Formula	Case	Functional	Hirshfeld charge on In [e]	Hirshfeld charge on the neopentyl ligand [e]	Lowest Cl Hirshfeld atomic charge [e]	Most positive stockholder (Hirshfeld) charge of any Cl atom [e]	Hirshfeld spin on In	Hirshfeld spin population on the neopentyl ligand
gaseous In(CH2tBu)Cl2⁻	doublet, anion of: dichloro(neopentyl)indium	ωB97X-D3(BJ)	0.21	-0.34	-0.45	-0.42	0.69	0.17